DFT results

r2SCAN+rVV10 run on amorphous HfO2 with 6.7 OH per nm², reaction O-[C6H12BO2]* + HfCl4 → O-HfCl3* + [C6H12BO2]Cl at a full inhibitor layer of pinacolborane (bound by HBpin + H* → BC6H12O2* + H2; 3.3 per nm²), 1.19 nm² cell (remark: not checked against measurements; a surface atom is drawn up, over an unknown barrier; an unconfirmed saddle; includes a rearrangement of the surface; one patch of a glass that a learned potential made; other bonds change too; the top may be a constrained point on the way into the layer) finished: transition-state energy (relative to the separated reactants) = 1.06 eV, activation barrier (from the adsorbed state) = 1.50 eV
transition-state theory on optB88-vdW//r2SCAN+rVV10 run on clean W(110) surface, reaction [C8H17S]* + HfCl4 → Cl* + [C8H17S]HfCl3 at a full inhibitor layer of 1-octanethiol (bound by OctSH → C8H17S* + ½ H2; 6.1 per nm²), 1.48 nm² supercell, gas pressure 10 Pa (remark: not checked against measurements; from a constrained structure, not a true saddle; the top may be a constrained point on the way into the layer; with estimated vibrations) finished: log10 of the rate constant of the reaction from the adsorbed state in s⁻¹ (250 °C) = -42.3